Simulation summary

With r2SCAN, we obtain for an O atom (bonded to 2 In and 2 Ga; 3.08 Å from the defect) at an O vacancy (charge +2; the missing O was bonded to 2 In and 1 Ga; nearest metals Ga at 2.5 Å, In at 2.5 Å, In at 2.6 Å, Ga at 2.7 Å and In at 3.4 Å) in amorphous oxide of In and Ga in the atomic ratio 1:1 (remark: not checked against measurements; a learned potential made the glass; without the cell's charged background, about 0.2 eV higher per unit of positive charge; with the core hole its sign may differ) an initial-state O 1s core-level binding energy shift relative to the O average in the defect-free film of 0.90 eV and an initial-state O 1s core-level binding energy shift relative to the same atom in the defect-free structure of 0.10 eV.

Calculations on an O atom (bonded to 2 Ga and 1 Zn; 3.87 Å from the defect) at an O vacancy (charge 0; the missing O was bonded to 1 In, 1 Ga and 1 Zn; nearest metals Zn at 2.2 Å, In at 2.2 Å, Ga at 2.6 Å, Zn at 3.2 Å and Zn at 3.3 Å) in InGaZnO4 in a low-density amorphous state at 5.53 g/cm³ with r2SCAN (remark: not checked against measurements; a learned potential made the glass; it may ionize in a larger cell; with the core hole its sign may differ) yield an initial-state O 1s core-level binding energy shift relative to the O average in the defect-free film of 0.07 eV and an initial-state O 1s core-level binding energy shift relative to the same atom in the defect-free structure of -0.14 eV.

With r2SCAN, we obtain for an O atom (bonded to 2 In and 2 Zn; 3.51 Å from the defect) at interstitial H (charge -1; as H on metal; nearest metals Zn at 1.6 Å, Zn at 1.7 Å, In at 2.7 Å, Zn at 2.7 Å and In at 2.8 Å) in amorphous oxide of In and Zn in the atomic ratio 1:3 (remark: not checked against measurements; a learned potential made the glass; usually not the lowest form at this charge; without the cell's charged background, about 0.2 eV higher per unit of positive charge; with the core hole its sign may differ) an initial-state O 1s core-level binding energy shift relative to the O average in the defect-free film of -0.03 eV and an initial-state O 1s core-level binding energy shift relative to the same atom in the defect-free structure of -0.08 eV.

With r2SCAN, we obtain for an O atom (bonded to 1 Ga and 3 Zn; 2.94 Å from the defect) at an O vacancy holding one H (charge -1; as H on metal; the missing O was bonded to 1 In and 2 Zn; nearest metals Zn at 1.6 Å, Zn at 1.9 Å, In at 2.0 Å, Zn at 3.0 Å and Zn at 3.1 Å) in amorphous indium gallium zinc oxide with an atomic ratio of In:Ga:Zn = 1:1:2 (remark: not checked against measurements; a learned potential made the glass; it may ionize in a larger cell; metals trap two of the electrons, and in HSE06 such forms are almost never as stable as charge +1; without the cell's charged background, about 0.2 eV higher per unit of positive charge; with the core hole its sign may differ) an initial-state O 1s core-level binding energy shift relative to the O average in the defect-free film of -0.20 eV and an initial-state O 1s core-level binding energy shift relative to the same atom in the defect-free structure of -0.02 eV.

With r2SCAN, we obtain for an O atom (bonded to 2 In and 2 Zn; 3.36 Å from the defect) at interstitial H (charge -1; as H on metal; nearest metals Zn at 1.7 Å, In at 2.0 Å, Zn at 2.4 Å, Ga at 3.2 Å and In at 3.2 Å) in amorphous indium gallium zinc oxide with an atomic ratio of In:Ga:Zn = 4:2:3 (remark: not checked against measurements; a learned potential made the glass; usually not the lowest form at this charge; without the cell's charged background, about 0.2 eV higher per unit of positive charge; with the core hole its sign may differ) an initial-state O 1s core-level binding energy shift relative to the O average in the defect-free film of 0.26 eV and an initial-state O 1s core-level binding energy shift relative to the same atom in the defect-free structure of 0.00 eV.

Calculations on an O atom (bonded to 3 In; to 3 In and 1 Zn without the defect; 2.15 Å from the defect) at an O vacancy holding one H (charge -1; as H on metal; the missing O was bonded to 3 In and 1 Zn; nearest metals In at 1.7 Å, In at 2.0 Å, In at 2.3 Å, In at 3.5 Å and In at 3.9 Å) in amorphous In-Ga-Zn oxide (In:Ga:Zn = 10:1:1) with r2SCAN (remark: not checked against measurements; a learned potential made the glass; it may ionize in a larger cell; metals trap two of the electrons, and in HSE06 such forms are almost never as stable as charge +1; without the cell's charged background, about 0.2 eV higher per unit of positive charge; with the core hole its sign may differ) yield an initial-state O 1s core-level binding energy shift relative to the O average in the defect-free film of 0.02 eV and an initial-state O 1s core-level binding energy shift relative to the same atom in the defect-free structure of -0.15 eV.

With r2SCAN, we obtain for an O atom (neighbours Ga at 1.79 Å (which has 4 O), Zn at 1.87 Å (5 O), In at 2.12 Å (4 O); 3.97 Å from the defect) at an O vacancy holding one H (charge -1; as H on metal; the missing O was bonded to 1 In and 3 Ga; nearest metals Ga at 1.8 Å, Ga at 2.2 Å, In at 2.2 Å, Ga at 2.4 Å and Ga at 3.0 Å) in amorphous In-Ga-Zn oxide (In:Ga:Zn = 1:3:2) (remark: not checked against measurements; a learned potential made the glass; metals trap two of the electrons, and in HSE06 such forms are almost never as stable as charge +1; includes a lasting rearrangement of the glass; without the cell's charged background, about 0.2 eV higher per unit of positive charge; with the core hole its sign may differ) an initial-state O 1s core-level binding energy shift relative to the O average in the defect-free film of -0.75 eV and an initial-state O 1s core-level binding energy shift relative to the same atom in the defect-free structure of -0.47 eV.

Calculations on an O atom (bonded to 1 In, 1 Ga and 2 Zn; 3.80 Å from the defect) at interstitial H (charge -1; as a hydroxyl; nearest metals Zn at 2.5 Å, In at 2.7 Å, In at 2.8 Å, Ga at 2.9 Å and Zn at 2.9 Å) in amorphous indium gallium zinc oxide with an atomic ratio of In:Ga:Zn = 2:2:1 with r2SCAN (remark: not checked against measurements; a learned potential made the glass; it may ionize in a larger cell; metals trap two of the electrons, and in HSE06 such forms are almost never as stable as charge +1; includes a lasting rearrangement of the glass; without the cell's charged background, about 0.2 eV higher per unit of positive charge; with the core hole its sign may differ) yield an initial-state O 1s core-level binding energy shift relative to the O average in the defect-free film of 0.51 eV and an initial-state O 1s core-level binding energy shift relative to the same atom in the defect-free structure of 0.16 eV.

Calculations on an O atom (bonded to 3 In and 1 Zn; 3.10 Å from the defect) at interstitial H (charge -1; as H on metal; nearest metals Zn at 1.6 Å, In at 1.8 Å, In at 3.2 Å, In at 3.4 Å and Ga at 3.5 Å) in amorphous indium gallium zinc oxide with an atomic ratio of In:Ga:Zn = 2:1:1 with r2SCAN (remark: not checked against measurements; a learned potential made the glass; usually not the lowest form at this charge; includes a lasting rearrangement of the glass; without the cell's charged background, about 0.2 eV higher per unit of positive charge; with the core hole its sign may differ) yield an initial-state O 1s core-level binding energy shift relative to the O average in the defect-free film of 0.22 eV and an initial-state O 1s core-level binding energy shift relative to the same atom in the defect-free structure of 0.00 eV.

Calculations on an O atom (bonded to 3 In and 1 Zn; 3.93 Å from the defect) at interstitial H (charge -1; as a hydroxyl; nearest metals In at 2.5 Å, Zn at 2.7 Å, In at 2.7 Å, In at 2.8 Å and Zn at 3.1 Å) in amorphous indium gallium zinc oxide with an atomic ratio of In:Ga:Zn = 3:1:1 with r2SCAN (remark: not checked against measurements; a learned potential made the glass; it may ionize in a larger cell; metals trap two of the electrons, and in HSE06 such forms are almost never as stable as charge +1; without the cell's charged background, about 0.2 eV higher per unit of positive charge; with the core hole its sign may differ) yield an initial-state O 1s core-level binding energy shift relative to the O average in the defect-free film of -0.10 eV and an initial-state O 1s core-level binding energy shift relative to the same atom in the defect-free structure of 0.10 eV.

With r2SCAN, we obtain for an O atom (bonded to 2 In and 1 Zn; 2.10 Å from the defect) at interstitial H (charge +1; as a hydroxyl; nearest metals Zn at 2.2 Å, Ga at 2.5 Å, In at 2.6 Å, In at 2.9 Å and In at 2.9 Å) in amorphous indium gallium zinc oxide with an atomic ratio of In:Ga:Zn = 3:1:2 (remark: not checked against measurements; a learned potential made the glass; without the cell's charged background, about 0.2 eV higher per unit of positive charge; with the core hole its sign may differ) an initial-state O 1s core-level binding energy shift relative to the O average in the defect-free film of -0.19 eV and an initial-state O 1s core-level binding energy shift relative to the same atom in the defect-free structure of 0.24 eV.

Calculations on an O atom (bonded to 2 Ga and 2 Zn; 2.91 Å from the defect) at an O vacancy (charge 0; the missing O was bonded to 3 Ga; nearest metals Ga at 1.5 Å, Ga at 1.7 Å, Ga at 2.3 Å, Ga at 3.1 Å and Zn at 3.1 Å) in amorphous indium gallium zinc oxide with an atomic ratio of In:Ga:Zn = 1:4:1 with r2SCAN (remark: not checked against measurements; a learned potential made the glass; with the core hole its sign may differ) yield an initial-state O 1s core-level binding energy shift relative to the O average in the defect-free film of 0.26 eV and an initial-state O 1s core-level binding energy shift relative to the same atom in the defect-free structure of -0.37 eV.

Calculations on an O atom (bonded to 4 Zn; to 3 Zn without the defect; 2.49 Å from the defect) at interstitial H (charge -1; as H on metal; nearest metals Zn at 1.8 Å, In at 1.9 Å, Zn at 2.8 Å, Ga at 3.0 Å and Zn at 3.2 Å) in amorphous indium gallium zinc oxide with an atomic ratio of In:Ga:Zn = 1:2:1 with r2SCAN (remark: not checked against measurements; a learned potential made the glass; usually not the lowest form at this charge; includes a lasting rearrangement of the glass; without the cell's charged background, about 0.2 eV higher per unit of positive charge; with the core hole its sign may differ) yield an initial-state O 1s core-level binding energy shift relative to the O average in the defect-free film of -0.86 eV and an initial-state O 1s core-level binding energy shift relative to the same atom in the defect-free structure of -0.14 eV.

With r2SCAN, we obtain for an O atom (of a hydroxyl; neighbours In at 2.09 Å (which has 5 O), In at 2.40 Å (4 O), In at 2.49 Å (6 O); H at 0.982 Å; 0.98 Å from the defect) at interstitial H (charge -1; as a hydroxyl; nearest metals In at 2.7 Å, In at 2.8 Å, In at 2.9 Å, In at 3.0 Å and In at 3.1 Å) in amorphous In2O3 (remark: not checked against measurements; a learned potential made the glass; it may ionize in a larger cell; metals trap two of the electrons, and in HSE06 such forms are almost never as stable as charge +1; without the cell's charged background, about 0.2 eV higher per unit of positive charge; with the core hole its sign may differ) an initial-state O 1s core-level binding energy shift relative to the O average in the defect-free film of 0.60 eV and an initial-state O 1s core-level binding energy shift relative to the same atom in the defect-free structure of 0.61 eV.

With r2SCAN, we obtain for an O atom (neighbours Ga at 1.95 Å (which has 4 O), Ga at 1.95 Å (4 O), Ga at 1.97 Å (3 O), Zn at 2.20 Å (4 O); 2.59 Å from the defect) at an O vacancy (charge 0; the missing O was bonded to 2 Ga and 2 Zn; nearest metals Ga at 1.6 Å, Ga at 1.7 Å, Zn at 2.6 Å, Zn at 2.8 Å and Zn at 3.3 Å) in amorphous oxide of Ga and Zn in the atomic ratio 1:2 (remark: not checked against measurements; a learned potential made the glass; includes a lasting rearrangement of the glass; with the core hole its sign may differ) an initial-state O 1s core-level binding energy shift relative to the O average in the defect-free film of 1.15 eV and an initial-state O 1s core-level binding energy shift relative to the same atom in the defect-free structure of 0.76 eV.

With r2SCAN, we obtain for an O atom (bonded to 1 In and 2 Zn; to 2 In and 2 Zn without the defect; 2.75 Å from the defect) at interstitial H (charge -1; as a hydroxyl; nearest metals Zn at 2.5 Å, Zn at 2.5 Å, Zn at 2.6 Å, In at 2.7 Å and In at 2.7 Å) in amorphous indium gallium zinc oxide with an atomic ratio of In:Ga:Zn = 2:1:3 (remark: not checked against measurements; a learned potential made the glass; metals trap two of the electrons, and in HSE06 such forms are almost never as stable as charge +1; includes a lasting rearrangement of the glass; without the cell's charged background, about 0.2 eV higher per unit of positive charge; with the core hole its sign may differ) an initial-state O 1s core-level binding energy shift relative to the O average in the defect-free film of -0.88 eV and an initial-state O 1s core-level binding energy shift relative to the same atom in the defect-free structure of -0.42 eV.

Calculations on an O atom (bonded to 1 In, 1 Ga and 1 Zn; to 2 In, 1 Ga and 1 Zn without the defect; 3.52 Å from the defect) at interstitial H (charge -1; as a hydroxyl; nearest metals Ga at 2.5 Å, In at 2.6 Å, In at 2.7 Å, Ga at 2.8 Å and In at 3.1 Å) in amorphous indium gallium zinc oxide with an atomic ratio of In:Ga:Zn = 4:1:1 with r2SCAN (remark: not checked against measurements; a learned potential made the glass; metals trap two of the electrons, and in HSE06 such forms are almost never as stable as charge +1; includes a lasting rearrangement of the glass; without the cell's charged background, about 0.2 eV higher per unit of positive charge; with the core hole its sign may differ) yield an initial-state O 1s core-level binding energy shift relative to the O average in the defect-free film of -0.34 eV and an initial-state O 1s core-level binding energy shift relative to the same atom in the defect-free structure of -0.90 eV.

Calculations on an O atom (bonded to 2 In and 1 Ga; to 1 In, 1 Ga and 2 Zn without the defect; 3.30 Å from the defect) at an O vacancy (charge 0; the missing O was bonded to 1 In, 1 Ga and 2 Zn; nearest metals Ga at 1.5 Å, In at 2.0 Å, Zn at 2.1 Å, Zn at 2.8 Å and Zn at 2.9 Å) in amorphous indium gallium zinc oxide with an atomic ratio of In:Ga:Zn = 5:1:6 with r2SCAN (remark: not checked against measurements; a learned potential made the glass; with the core hole its sign may differ) yield an initial-state O 1s core-level binding energy shift relative to the O average in the defect-free film of -0.31 eV and an initial-state O 1s core-level binding energy shift relative to the same atom in the defect-free structure of -0.31 eV.

With r2SCAN, we obtain for an O atom (bonded to 3 Ga; 3.93 Å from the defect) at interstitial H (charge -1; as a hydroxyl; nearest metals Ga at 2.4 Å, Ga at 2.4 Å, Ga at 2.5 Å, Ga at 2.8 Å and Ga at 3.2 Å) in am-Ga2O3 (remark: not checked against measurements; a learned potential made the glass; metals trap two of the electrons, and in HSE06 such forms are almost never as stable as charge +1; includes a lasting rearrangement of the glass; without the cell's charged background, about 0.2 eV higher per unit of positive charge; with the core hole its sign may differ) an initial-state O 1s core-level binding energy shift relative to the O average in the defect-free film of -0.49 eV and an initial-state O 1s core-level binding energy shift relative to the same atom in the defect-free structure of -0.12 eV.